{"formula": "aqueous cleavage of the Si-O bond of Si(OH)-O at a corner of the cage Si4O6, whose other corners bear H (a cluster model of SiO2) by HF2⁻", "case": "explicit solvation by 3 further H2O, 1 mol dm⁻³ etchant, by an associative mechanism", "xc": "ωB97M-V/C-PCM//B3LYP-D4", "remark": "this method missed its lab check", "Gibbs energy barrier at 25 °C (largest rise from the reactants or any minimum reached first) [kJ/mol]": 34.0, "log10 of the Eyring rate per bond in s⁻¹ (25 °C, 1 mol/L of etchant)": 6.8}
{"formula": "the aqueous cleavage of the Al-Sb bond of Al(OH)2(H2O)-SbH2 (a cluster model of AlSb) by water", "case": "3 further explicit waters, in pure water, hydrolysis", "xc": "ωB97M-V/C-PCM//B3LYP-D4", "remark": "this method missed its lab check; the metal has fewer neighbors than in many solids, so may react far more easily than its film; the metal may hold too few waters; ωB97M-V's barriers on metals are below measured ones", "Gibbs energy barrier at 25 °C (largest rise from the reactants or any minimum reached first) [kJ/mol]": 26.5, "log10 of the Eyring rate per bond in s⁻¹ (25 °C, in pure water)": 8.1}
{"formula": "hydrolytic cleavage of the silicon–carbon bond in Si(CH2SiH3)2(OH)-CH2SiH3 (a molecular model for SiC or SiCO) by liquid water", "case": "3 further explicit waters, in pure water, an alternative to the lowest path found, dissociative path", "xc": "PBE0-D3(BJ)/SMD//B3LYP-D4", "remark": "this method missed its lab check; rough, as a constrained structure stands in for a saddle", "Gibbs energy barrier at 25 °C (largest rise from the reactants or any minimum reached first) [kJ/mol]": 187.2}
{"formula": "the aqueous cleavage of the Sn-O bond of Sn(OH)3-OSn(OH)2CH3 (a cluster model of a tin-oxo resist) by H3PO4", "case": "3 further explicit waters, etchant at 1 mol/L, a path on which the metal first binds the new group", "xc": "ωB97M-V/C-PCM//B3LYP-D4", "remark": "this method missed its lab check; rough, as its top isn't a saddle; the metal has fewer neighbors than in many solids, so may react far more easily than its film; the metal may hold too few waters; ωB97M-V's barriers on metals are below measured ones; forms with a further bridge, which can be much lower, were left out", "Gibbs energy barrier at 25 °C (largest rise from the reactants or any minimum reached first) [kJ/mol]": 58.9, "log10 of the Eyring rate per bond in s⁻¹ (25 °C, 1 mol/L of etchant)": 2.5}
{"formula": "Ge-H scission by OH⁻ (aq., GeH(SiH3)(OH)-H cluster for SiGe)", "case": "3 extra explicit H2O, [etchant] = 1 M, associative alternative to the lowest pathway found", "xc": "ωB97M-V/SMD//B3LYP-D4", "remark": "this method missed its lab check; ωB97M-V's barriers for Ge and SiGe are far above those from measured etch rates", "Gibbs energy barrier at 25 °C (largest rise from the reactants or any minimum reached first) [kJ/mol]": 109.2}
{"formula": "the aqueous cleavage of the Si-O bond of SiH2(OSiH3)-OSiH3 (a cluster model of hydrogen silsesquioxane) by H3PO4", "case": "3 further explicit waters, etchant at 1 mol/L, associative path", "xc": "ωB97M-V/C-PCM//B3LYP-D4", "remark": "this method missed its lab check", "Gibbs energy barrier at 25 °C (largest rise from the reactants or any minimum reached first) [kJ/mol]": 77.7, "log10 of the Eyring rate per bond in s⁻¹ (25 °C, 1 mol/L of etchant)": -0.8}
{"formula": "the aqueous cleavage of the Si-C bond of Si(OH)3-CH2SiH3 (a cluster model of SiC or SiCO) by F⁻", "case": "4 further explicit waters, etchant at 1 mol/L, associative path", "xc": "PBE0-D3(BJ)/SMD//B3LYP-D4", "remark": "this method missed its lab check", "Gibbs energy barrier at 25 °C (largest rise from the reactants or any minimum reached first) [kJ/mol]": 135.6, "log10 of the Eyring rate per bond in s⁻¹ (25 °C, 1 mol/L of etchant)": -11.0}
{"formula": "HF2⁻-induced rupture of the Ge–Ge bond in the model germanium cluster Ge(GeH3)(OH)2-GeH3 in water with NH4⁺ present", "case": "microsolvated by 3 additional H2O, c(preassociated etchant) = 1 mol/L, direct path without an adduct", "xc": "LC-ωPBE-D3(BJ)/SMD//B3LYP-D4", "remark": "this method missed its lab check; ωB97M-V's barriers for Ge and SiGe are far above those from measured etch rates", "Gibbs energy barrier at 25 °C (largest rise from the reactants or any minimum reached first) [kJ/mol]": 144.9, "log10 of the Eyring rate per bond in s⁻¹ (25 °C, 1 mol/L of preassociated etchant)": -12.6}
{"formula": "H3PO4-aided Si-O hydrolysis step in the aqueous etching of borosilicate glass (cluster model SiF3-OB(OH)2)", "case": "explicit solvation by 3 further H2O, 1 mol dm⁻³ etchant, by an associative mechanism", "xc": "r2SCAN-D4/SMD//B3LYP-D4", "remark": "this method missed its lab check", "Gibbs energy barrier at 25 °C (largest rise from the reactants or any minimum reached first) [kJ/mol]": 38.9, "log10 of the Eyring rate per bond in s⁻¹ (25 °C, 1 mol/L of etchant)": 6.0}
{"formula": "H3PO4-mediated Ge–O cleavage of Ge(OH)2F-OSiH3 in water (cluster model for the oxide of SiGe)", "case": "3 extra explicit H2O, [etchant] = 1 M, associative alternative to the lowest pathway found", "xc": "ωB97M-V/SMD//B3LYP-D4", "remark": "this method missed its lab check", "Gibbs energy barrier at 25 °C (largest rise from the reactants or any minimum reached first) [kJ/mol]": 50.5}
{"formula": "aqueous etch step in which H2O, aided by ethylenediamine (en), breaks the Si-O bond of the SiO2 model cluster SiF3-OSi(OH)3", "case": "explicit solvation by 3 further H2O, 1 mol dm⁻³ etchant, by an associative mechanism", "xc": "PBE0-D3(BJ)/SMD//B3LYP-D4", "remark": "this method missed its lab check", "Gibbs energy barrier at 25 °C (largest rise from the reactants or any minimum reached first) [kJ/mol]": 47.0, "log10 of the Eyring rate per bond in s⁻¹ (25 °C, 1 mol/L of etchant)": 4.6}
{"formula": "Si–Si bond cleavage in the silicon cluster model SiH(SiH3)2-SiH3 by aqueous HO2⁻ with the O–O bond left intact", "case": "3 extra explicit H2O, [etchant] = 1 M, associative alternative to the lowest pathway found", "xc": "PBE0-D3(BJ)/SMD//B3LYP-D4", "remark": "this method missed its lab check", "Gibbs energy barrier at 25 °C (largest rise from the reactants or any minimum reached first) [kJ/mol]": 90.6}
{"formula": "the aqueous cleavage of the Si-H bond of Si(SiH3)3-H (a cluster model of silicon) by water (helped by NH3)", "case": "3 further explicit waters, etchant at 1 mol/L, associative path", "xc": "LC-ωPBE-D3(BJ)/SMD//B3LYP-D4", "remark": "this method missed its lab check", "Gibbs energy barrier at 25 °C (largest rise from the reactants or any minimum reached first) [kJ/mol]": 105.1, "log10 of the Eyring rate per bond in s⁻¹ (25 °C, 1 mol/L of etchant)": -5.6}
{"formula": "the aqueous oxidation of the Si-Si bond of Si(GeH3)2(OH)-SiH3 (a cluster model of SiGe) by HO2⁻", "case": "3 further explicit waters, etchant at 1 mol/L, multistep oxidation", "xc": "PBE0-D3(BJ)/SMD//B3LYP-D4", "remark": "this method missed its lab check", "Gibbs energy barrier at 25 °C (largest rise from the reactants or any minimum reached first) [kJ/mol]": 46.5, "log10 of the Eyring rate per bond in s⁻¹ (25 °C, 1 mol/L of etchant)": 4.6}
{"formula": "Si-O cleavage by aqueous HF/H3PO4 in a Si(OH)F2-OSiH3 cluster representing SiO2", "case": "3 more waters included explicitly, 1 mol dm⁻³ etchant with its components already associated, proceeds associatively", "xc": "ωB97M-V/SMD//B3LYP-D4", "remark": "this method missed its lab check", "Gibbs energy barrier at 25 °C (largest rise from the reactants or any minimum reached first) [kJ/mol]": 46.0, "log10 of the Eyring rate per bond in s⁻¹ (25 °C, 1 mol/L of preassociated etchant)": 4.7}
{"formula": "the aqueous cleavage of the Al-O bond of AlF2(H2O)-OAl(OH)2(H2O) (a cluster model of Al2O3) by acid hydrolysis with H3O⁺", "case": "3 further explicit waters, etchant at 1 mol/L, hydrolysis", "xc": "r2SCAN-D4/SMD//B3LYP-D4", "remark": "this method missed its lab check; the metal has fewer neighbors than in many solids, so may react far more easily than its film; the metal may hold too few waters; ωB97M-V's barriers on metals are below measured ones; forms with a further bridge, which can be much lower, were left out", "Gibbs energy barrier at 25 °C (largest rise from the reactants or any minimum reached first) [kJ/mol]": 51.8, "log10 of the Eyring rate per bond in s⁻¹ (25 °C, 1 mol/L of etchant)": 3.7}
{"formula": "HF2⁻-induced splitting of Si(OH)F2-OSiH3 (SiO2 model cluster) at its Si–O bond under aqueous conditions", "case": "explicit solvation by 6 further H2O, 1 mol dm⁻³ etchant, by an associative mechanism", "xc": "ωB97M-V/SMD//B3LYP-D4", "remark": "this method missed its lab check", "Gibbs energy barrier at 25 °C (largest rise from the reactants or any minimum reached first, even off the path) [kJ/mol]": 29.4, "log10 of the Eyring rate per bond in s⁻¹ (25 °C, 1 mol/L of etchant)": 7.6}
{"formula": "attack of HF2⁻(aq) that breaks the Zr–O bond of Zr(OH)3-OSi(OH)3 (a cluster representing zirconium silicate)", "case": "microsolvated by 3 extra waters, 1 mol/L etchant, metal binds the entering ligand first", "xc": "LC-ωPBE-D3(BJ)/SMD//B3LYP-D4", "remark": "this method missed its lab check; the metal has fewer neighbors than in many solids, so may react far more easily than its film; the metal may hold too few waters; ωB97M-V's barriers on metals are below measured ones; forms with a further bridge, which can be much lower, were left out", "Gibbs energy barrier at 25 °C (largest rise from the reactants or any minimum reached first) [kJ/mol]": 52.5, "log10 of the Eyring rate per bond in s⁻¹ (25 °C, 1 mol/L of etchant)": 3.6}
{"formula": "Si(GeH3)(SiH3)2-H + HF (Si-H cleavage in water, SiGe cluster model)", "case": "explicit solvation by 3 further H2O, 1 mol dm⁻³ etchant, by an associative mechanism", "xc": "r2SCAN-D4/SMD//B3LYP-D4", "remark": "this method missed its lab check", "Gibbs energy barrier at 25 °C (largest rise from the reactants or any minimum reached first) [kJ/mol]": 78.4, "log10 of the Eyring rate per bond in s⁻¹ (25 °C, 1 mol/L of etchant)": -0.9}
{"formula": "the aqueous cleavage of the Si-H bond of Si(GeH3)(SiH3)(OH)-H (a cluster model of SiGe) by F⁻", "case": "3 further explicit waters, etchant at 1 mol/L, an alternative to the lowest path found, associative path", "xc": "PBE0-D3(BJ)/SMD//B3LYP-D4", "remark": "this method missed its lab check", "Gibbs energy barrier at 25 °C (largest rise from the reactants or any minimum reached first) [kJ/mol]": 79.1}
{"formula": "Si-N cleavage reaction in the SiN_x wet etch by aqueous H2SO4 (model cluster Si(OH)3-NH2)", "case": "3 more waters included explicitly, 1 mol dm⁻³ etchant with its components already associated, proceeds associatively", "xc": "r2SCAN-D4/SMD//B3LYP-D4", "remark": "this method missed its lab check; ωB97M-V's Si-N barriers are far below those from measured etch rates", "Gibbs energy barrier at 25 °C (largest rise from the reactants or any minimum reached first) [kJ/mol]": 29.5, "log10 of the Eyring rate per bond in s⁻¹ (25 °C, 1 mol/L of preassociated etchant)": 7.6}
{"formula": "Si–O bond cleavage in SiF3-OSi(OH)3 (SiO2 cluster model) by HF2⁻ and NH4⁺ in aqueous solution", "case": "3 more waters included explicitly, 1 mol dm⁻³ etchant with its components already associated, proceeds associatively", "xc": "LC-ωPBE-D3(BJ)/SMD//B3LYP-D4", "remark": "this method missed its lab check", "Gibbs energy barrier at 25 °C (largest rise from the reactants or any minimum reached first) [kJ/mol]": 23.8, "log10 of the Eyring rate per bond in s⁻¹ (25 °C, 1 mol/L of preassociated etchant)": 8.6}
{"formula": "the aqueous cleavage of the Si-O bond of SiH(OH)2-OSiH3 (a cluster model of hydrogen silsesquioxane) by HF", "case": "3 further explicit waters, etchant at 1 mol/L, associative path", "xc": "r2SCAN-D4/SMD//B3LYP-D4", "remark": "this method missed its lab check", "Gibbs energy barrier at 25 °C (largest rise from the reactants or any minimum reached first) [kJ/mol]": 47.7, "log10 of the Eyring rate per bond in s⁻¹ (25 °C, 1 mol/L of etchant)": 4.4}
{"formula": "aqueous Ge-H scission on germanium (GeH(GeH3)2-H cluster) with F⁻ as the etching species", "case": "extra explicit H2O: 3, etchant: 1 mol/L, pathway: direct, no adduct", "xc": "ωB97M-V/C-PCM//B3LYP-D4", "remark": "this method missed its lab check; ωB97M-V's barriers for Ge and SiGe are far above those from measured etch rates", "Gibbs energy barrier at 25 °C (largest rise from the reactants or any minimum reached first) [kJ/mol]": 174.4, "log10 of the Eyring rate per bond in s⁻¹ (25 °C, 1 mol/L of etchant)": -17.8}
{"formula": "aqueous cleavage of the Ge-O bond of Ge(GeH3)3-OH (a cluster model of germanium) by H2O2 (keeping its O-O bond)", "case": "explicit solvation by 3 further H2O, 1 mol dm⁻³ etchant, by an associative mechanism", "xc": "ωB97M-V/SMD//B3LYP-D4", "remark": "this method missed its lab check", "Gibbs energy barrier at 25 °C (largest rise from the reactants or any minimum reached first) [kJ/mol]": 104.5, "log10 of the Eyring rate per bond in s⁻¹ (25 °C, 1 mol/L of etchant)": -5.5, "log10 of the second-order Eyring rate constant per bond in L mol⁻¹ s⁻¹ (25 °C, dilute limit)": -5.5}
{"formula": "rupture of the Si–O bond of the HSQ model compound SiH(OH)2–OSiH3 by the combined action of HF and H3O⁺ in aqueous media", "case": "3 additional explicit water molecules, 1 M preassociated etchant, alternative associative pathway, not the lowest path found", "xc": "ωB97M-V/C-PCM//B3LYP-D4", "remark": "this method missed its lab check", "Gibbs energy barrier at 25 °C (largest rise from the reactants or any minimum reached first) [kJ/mol]": 68.2}
{"formula": "the aqueous cleavage of the Si-Ge bond of SiH(GeH3)2-GeH3 (a cluster model of SiGe) by HF2⁻", "case": "3 further explicit waters, etchant at 1 mol/L, associative path", "xc": "PBE0-D3(BJ)/SMD//B3LYP-D4", "remark": "this method missed its lab check; rough, as its top isn't a saddle; ωB97M-V's barriers for Ge and SiGe are far above those from measured etch rates", "Gibbs energy barrier at 25 °C (largest rise from the reactants or any minimum reached first) [kJ/mol]": 104.1, "log10 of the Eyring rate per bond in s⁻¹ (25 °C, 1 mol/L of etchant)": -5.4}
{"formula": "HF-promoted aqueous hydrolysis of SiCl2(OH)-Cl at the Si-Cl bond", "case": "3 extra explicit H2O, [etchant] = 1 M, associative alternative to the lowest pathway found", "xc": "ωB97M-V/SMD//B3LYP-D4", "remark": "this method missed its lab check", "Gibbs energy barrier at 25 °C (largest rise from the reactants or any minimum reached first) [kJ/mol]": 58.5}
{"formula": "aqueous cleavage of the Si-F bond of Si(OSiH3)3-F (a cluster model of fluorinated SiO2) by water (helped by NH4⁺)", "case": "3 extra explicit H2O, [etchant] = 1 M, associative alternative to the lowest pathway found", "xc": "r2SCAN-D4/SMD//B3LYP-D4", "remark": "this method missed its lab check", "Gibbs energy barrier at 25 °C (largest rise from the reactants or any minimum reached first) [kJ/mol]": 76.4}
{"formula": "the aqueous cleavage of the Zr-O bond of Zr(OH)3-OSi(OH)3 (a cluster model of a silicate of Zr) by HF", "case": "3 further explicit waters, etchant at 1 mol/L, a path on which the metal first binds the new group", "xc": "ωB97M-V/C-PCM//B3LYP-D4", "remark": "this method missed its lab check; the metal has fewer neighbors than in many solids, so may react far more easily than its film; the metal may hold too few waters; ωB97M-V's barriers on metals are below measured ones; forms with a further bridge, which can be much lower, were left out", "Gibbs energy barrier at 25 °C (largest rise from the reactants or any minimum reached first) [kJ/mol]": 74.9, "log10 of the Eyring rate per bond in s⁻¹ (25 °C, 1 mol/L of etchant)": -0.3}
{"formula": "hydrolysis of SiF3–OSi(OH)2F (a cluster mimicking SiO2) at the Si–O bond promoted by H3PO4(aq)", "case": "3 extra explicit H2O, [etchant] = 1 M, associative alternative to the lowest pathway found", "xc": "ωB97M-V/C-PCM//B3LYP-D4", "remark": "this method missed its lab check; rough, as a constrained structure stands in for a saddle", "Gibbs energy barrier at 25 °C (largest rise from the reactants or any minimum reached first) [kJ/mol]": 51.6}
{"formula": "aqueous reaction in which the HO2⁻ anion oxidizes the germanium–silicon bond of the SiGe model cluster Ge(SiH3)(OH)2-SiH3", "case": "3 addl. explicit H2O, 1 M etchant, alt. path (not lowest found), stepwise oxidation", "xc": "PBE0-D3(BJ)/SMD//B3LYP-D4", "remark": "this method missed its lab check; ωB97M-V's barriers for Ge and SiGe are far above those from measured etch rates", "Gibbs energy barrier at 25 °C (largest rise from the reactants or any minimum reached first) [kJ/mol]": 22.7}